Calculated properties

MoP (P-6m2), Cl migration by the interstitial mechanism, on the way Cl takes a site of P and pushes that atom out by PBEsol on rescaled r2SCAN geometries (remark: not checked against measurements; the small cell strains the saddle, raising its energy; reaching this path from the most stable site may cost more) => Em along [001] (no ZPE) 2.55 eV, energy barrier for [001] diffusion with zero-point vibrational energy from r2SCAN 2.52 eV